Relaxed structures from a DFT study of the aqueous half-reaction [TiCl(OH)4(H2O)]⁻ + e⁻ ⇌ [TiCl(OH)4(H2O)]²⁻

They can include metastable forms and fragments. Learned potentials proposed many of the starting structures.

A dissolved species (1 Cl, 4 H, 4 O and 1 Ti atoms, charge -2, doublet), relaxed in B3LYP-D4 in a continuum of water:
10
pbc="F F F"
Ti -0.08 0.122 0.034
Cl 1.359 -1.774 -1.085
O -1.302 -1.281 0.631
O -0.421 0.833 -1.785
O 1.561 0.709 0.916
O -1.179 1.594 0.813
H -0.967 -2.167 0.425
H 0.018 0.298 -2.463
H 2.296 0.104 0.739
H -1.286 1.562 1.775

A dissolved species (1 Cl, 4 H, 4 O and 1 Ti atoms, charge -2, doublet), relaxed in B3LYP-D4 in a continuum of water:
10
pbc="F F F"
Ti -0.203 0.014 -0.019
Cl 1.748 1.31 1.183
O -0.897 -0.377 1.765
O -0.468 1.623 -1.096
O 1.147 -1.258 -0.713
O -1.691 -0.959 -0.925
H -0.375 0.061 2.454
H 0.106 2.347 -0.804
H 2.041 -1.02 -0.423
H -1.409 -1.742 -1.421

A dissolved species (1 Cl, 4 H, 4 O and 1 Ti atoms, charge -2, doublet), relaxed in B3LYP-D4 in a continuum of water:
10
pbc="F F F"
Ti -0.078 0.129 0.051
Cl 1.928 1.458 1.111
O -0.854 -0.104 1.824
O -0.313 1.683 -1.111
O 1.239 -1.253 -0.486
O -1.546 -0.866 -0.879
H -1.566 -0.757 1.877
H 0.301 2.396 -0.878
H 2.126 -1.029 -0.165
H -1.237 -1.657 -1.344

A dissolved species (1 Cl, 4 H, 4 O and 1 Ti atoms, charge -2, doublet), relaxed in B3LYP-D4 in a continuum of water:
10
pbc="F F F"
Ti -0.074 -0.142 -0.121
Cl -0.572 2.356 0.543
O 0.279 -2.043 -0.62
O 0.314 0.519 -1.914
O 1.4 -0.136 1.198
O -1.824 -0.582 0.644
H 1.126 -2.385 -0.298
H 0.159 1.473 -1.985
H 1.492 0.729 1.625
H -2.3 0.213 0.927

A dissolved species with 12 outer waters (1 Cl, 28 H, 16 O and 1 Ti atoms, charge -2, doublet), relaxed in B3LYP-D4 in a continuum of water:
46
pbc="F F F"
Ti -2.458 1.18 1.871
Cl -3.975 2.809 3.232
O -2.076 0.177 3.556
O -4.055 0.839 0.729
O -1.278 2.555 1.32
O -1.572 -0.34 0.912
H -2.393 0.561 4.389
H -4.8 1.425 0.931
H -0.655 2.371 0.581
H -1.857 -0.465 -0.002
O -0.709 -0.092 -2.248
H -0.465 -0.935 -1.794
H -0.14 -0.096 -3.055
O 3.081 1.454 -3.378
H 3.76 1.639 -4.044
H 3.531 0.891 -2.706
O 1.139 -0.302 -4.301
H 1.488 -1.165 -3.991
H 1.827 0.349 -4.025
O 0.737 -1.353 1.376
H -0.171 -0.929 1.165
H 0.652 -1.54 2.336
O 0.502 1.973 -0.799
H 0.061 1.247 -1.297
H 1.221 1.521 -0.297
O 4.174 -0.207 -1.428
H 5.113 -0.072 -1.22
H 4.108 -1.142 -1.677
O -3.43 0.755 -1.933
H -2.499 0.464 -2.017
H -3.627 0.782 -0.959
O 2.072 -2.748 -3.185
H 1.898 -3.55 -3.703
H 3.025 -2.774 -3.004
O 0.167 -2.485 -1.122
H 0.933 -2.62 -1.717
H 0.528 -2.252 -0.24
O -3.215 1.608 6.02
H -3.552 2.065 5.215
H -3.957 1.059 6.315
O -0.107 -1.509 4.051
H 0.464 -1.065 4.694
H -0.861 -0.856 3.878
O 2.443 0.634 0.649
H 3.05 0.268 -0.026
H 1.877 -0.125 0.947

A dissolved species with 12 outer waters (1 Cl, 28 H, 16 O and 1 Ti atoms, charge -2, doublet), relaxed in B3LYP-D4 in a continuum of water:
46
pbc="F F F"
Ti -0.298 0.311 0.278
Cl 1.626 1.992 0.949
O -0.602 0.023 2.208
O -1.295 1.794 -0.509
O 0.98 -0.725 -0.75
O -1.811 -0.941 -0.167
H -0.022 0.503 2.818
H -0.816 2.628 -0.652
H 1.918 -0.686 -0.466
H -1.807 -1.749 0.369
O 2.423 0.853 3.833
H 2.225 1.312 2.99
H 3.214 1.295 4.177
O -2.485 1.283 -2.895
H -2.065 1.482 -2.016
H -2.445 0.305 -2.949
O 0.898 -0.001 -3.333
H 0.946 -0.29 -2.378
H 1.642 -0.442 -3.769
O 0.534 4.071 -1.242
H 0.724 3.588 -2.082
H 1.048 3.586 -0.567
O 0.237 -2.584 2.45
H -0.128 -1.663 2.387
H 0.267 -2.903 1.519
O -3.21 0.27 2.971
H -2.254 0.176 2.726
H -3.672 0.225 2.107
O 0.432 -3.322 -0.259
H 0.646 -2.384 -0.516
H 1.246 -3.82 -0.423
O 1.018 2.713 -3.603
H 0.998 1.727 -3.496
H 1.911 2.91 -3.921
O 2.86 -1.706 2.77
H 1.946 -2.069 2.67
H 2.73 -0.845 3.228
O 3.588 -0.529 0.375
H 3.362 -1.015 1.207
H 3.3 0.385 0.562
O -4.218 0.088 0.313
H -4.856 -0.626 0.172
H -3.326 -0.311 0.084
O -2.235 -1.549 -2.703
H -2.077 -1.374 -1.726
H -3.097 -1.987 -2.741

A dissolved species with 12 outer waters (1 Cl, 30 H, 17 O and 1 Ti atoms, charge -2, doublet), relaxed in B3LYP-D4 in a continuum of water:
49
pbc="F F F"
Ti 0.616 0.189 -0.663
Cl 3.036 1.389 0.154
O 0.36 -0.155 1.274
O 0.812 1.216 -2.314
O 1.785 -1.395 -1.118
O -1 -0.831 -1.26
H 0.975 0.122 1.978
H 1.431 1.964 -2.385
H 2.722 -1.175 -1.225
H -0.747 -1.638 -1.742
O -0.838 2.068 -0.109
H -1.524 1.732 0.511
H -1.285 2.343 -0.942
O -2.759 -1.789 0.489
H -2.098 -1.43 -0.174
H -2.188 -2.18 1.181
O -1.578 2.452 -2.74
H -2.235 1.718 -2.728
H -0.698 1.988 -2.722
O 2.047 -3.146 0.901
H 1.199 -3.094 1.389
H 1.907 -2.535 0.122
O -4.918 -0.247 -0.271
H -4.23 -0.817 0.141
H -4.972 0.53 0.305
O 1.997 0.166 3.659
H 2.681 -0.347 3.165
H 2.396 1.038 3.795
O -2.103 0.707 1.922
H -2.617 -0.023 1.529
H -1.167 0.382 1.807
O 2.783 3.431 -2.232
H 2.292 4.19 -1.882
H 3.008 2.901 -1.436
O -3.15 0.177 -2.485
H -2.344 -0.225 -2.047
H -3.835 0.139 -1.785
O 3.719 -1.202 1.987
H 3.146 -1.932 1.645
H 3.62 -0.488 1.324
O -0.491 -2.53 2.067
H -0.173 -1.613 1.802
H -0.528 -2.516 3.035
O 0.443 -3.09 -2.625
H 1.051 -2.501 -2.088
H 0.379 -3.91 -2.113
O 1.022 3.678 1.173
H 1.774 3.078 0.997
H 0.278 3.211 0.731

A dissolved species with 12 outer waters (1 Cl, 30 H, 17 O and 1 Ti atoms, charge -2, doublet), relaxed in B3LYP-D4 in a continuum of water:
49
pbc="F F F"
Ti 0.616 0.553 0.076
Cl 2.492 2.573 1.013
O 0.799 -0.173 1.873
O 0.472 1.925 -1.35
O 2.065 -0.545 -0.803
O -0.797 -0.677 -0.611
H 1.252 0.283 2.604
H 0.975 2.737 -1.197
H 2.981 -0.257 -0.642
H -0.474 -1.461 -1.084
O -1.182 1.767 0.987
H -1.097 2.089 1.922
H -1.325 2.56 0.45
O -2.914 -1.386 0.805
H -3.495 -0.611 0.829
H -2.13 -1.103 0.243
O 4.699 0.597 -0.028
H 4.098 1.3 0.31
H 5.145 1 -0.787
O -0.978 2.579 3.565
H -1.632 3.27 3.752
H -1.273 1.795 4.099
O 1.517 -0.973 -3.379
H 0.969 -0.204 -3.646
H 1.766 -0.782 -2.426
O -1.21 -1.488 3.014
H -1.902 -1.48 2.314
H -0.434 -1.023 2.58
O 2.248 1.387 3.89
H 2.445 1.864 3.051
H 3.073 0.926 4.106
O -1.707 0.335 4.928
H -2.651 0.322 5.143
H -1.587 -0.371 4.231
O -0.131 -3.07 -2.672
H 0.413 -2.322 -3.02
H -1.06 -2.852 -2.914
O -0.146 1.272 -3.789
H 0.013 1.997 -4.411
H 0.125 1.616 -2.875
O -2.758 -2.351 -3.34
H -2.694 -1.383 -3.121
H -2.894 -2.384 -4.298
O 1.605 -3.17 -0.388
H 1.83 -2.204 -0.487
H 0.927 -3.302 -1.079
O -2.426 0.226 -2.534
H -1.848 -0.056 -1.768
H -1.784 0.656 -3.138
